Calculated properties

crystal	symmetry	functional	TDDFT principal electron energy-loss peak position [eV]
lithium magnesium sulfide (Li₂Mg₄S₅)	#164	time-dependent LDA	17.1
radium nickel chloride (Ra₂NiCl₆)	#225	time-dependent LDA	23.4
AcAlS3	P63/mmc	time-dependent r2SCAN	24.7
CoSCl6	R-3	time-dependent r2SCAN	24.2
Cr2MnB12	Pnnm	time-dependent r2SCAN	26.5
cubic perovskite potassium magnesium chloride	-	time-dependent r2SCAN	22.6
cesium hydrosulfide (CsHS)	#129	time-dependent LDA	21.1
europium copper chloride (EuCuCl₄)	#70	time-dependent LDA	20.1
intermetallic Os₂Pt	#164	time-dependent r2SCAN	32.8
Mo₂CH	#194	time-dependent LDA	26.3
molybdenum rhenium boride (MoRe₂B₂)	#127	time-dependent LDA	27.6
V₂BC	#63	time-dependent LDA	25.3